SiO$_{2}$(101) (α-cristobalite, 4.9 single silanols/nm²), band of the bend of OH bonded to Hf (mixed with the motion of the slab's own bonds; torsion of OH bonded to Si; one mode per cell) at the reacting site before the step Hf-O-H* + ZnEt2 → Hf-O-ZnEt* + C2H6 (earlier: HfCl4 binds at O-H and loses Cl as HCl, then H2O replaces the grafted group's Cl with OH, releasing HCl (three times)), computational cell 1.6 nm² in area by GGA-PBEsol (remark: such values missed their lab check in r2SCAN+rVV10; less sure, as it couples to atoms that were held) -> harmonic wavenumber 645 cm-1
(2×2)-O/Ru(0001), 0.25 ML in hcp hollow sites, band of the bend of CH bonded to two C and Ru (mixed with the C-C stretch of CH bonded to two C and Ru; the highest in wavenumber of 7 such; 2 modes per cell) at the reacting site after the step RuCp2 → Ru(C5H5)* + C5H5*, computational cell 1.0 nm² in area by r2SCAN+rVV10 (remark: such values missed their lab check in r2SCAN+rVV10; the product may have lower forms) -> harmonic wavenumber (intensity-weighted mean) 1435 cm-1, harmonic wavenumber with D in place of H 1311 cm-1
Si$_{0.5}$Ge$_{0.5}$(100) bearing OH at the Si end and H at the Ge end of each dimer, zigzagging along the dimer row, band of the O-H stretch of OH bonded to Si (3 modes per cell) at the reacting site before the step O-H* + MoO2Cl2 → O-MoO2Cl* + HCl, computational cell 1.2 nm² in area by r2SCAN+rVV10 (remark: one random arrangement of the alloy) -> harmonic wavenumber (intensity-weighted mean) 3800 cm-1, anharmonic wavenumber (Morse estimate) 3611 cm-1, harmonic wavenumber with D in place of H 2767 cm-1
clean Rh(111) surface, band of the Hf-Cl stretch of Cl bonded to Hf (one mode per cell) at the reacting site after the step HfCl4 → HfCl3* + Cl*, computational cell 1.0 nm² in area by rev-vdW-DF2 (remark: such values missed their lab check in r2SCAN+rVV10; the product may have lower forms) -> harmonic wavenumber 360 cm-1